Computed values

Within LDA, Ag2In2Se3S in Pm (remark: doubtful: it includes the strain energy of another functional's geometry) is found to have a formation energy of -0.31 eV atom⁻¹.
Within N12, Lu4CS3 in I4/mmm is found to have a formation energy of -1.44 eV atom⁻¹.